Simulation summary

amorphous HfO2 with 6.7 OH per nm², surface O atom (bonded to 2 H and Hf; donating 2 H bonds to O; 1.3 Å below the adsorbate-free surface's top heavy atom) beside reacted tBuCOOH (split into C5H9O2 (on Hf) and H (on O)), coverage 0.84 per nm² by HSE06 ΔSCF on r²SCAN+rVV10 geometries (remark: its lab check passed, but had no case like this; one small patch, and a learned potential made the glass; other products may be lower) => O 1s core-electron binding energy (CEBE) from the adsorbate-free substrate's vacuum level on a scale anchored to one measured line 538.34 eV, O 1s chemical shift referenced to the substrate's own O 1s line 3.99 eV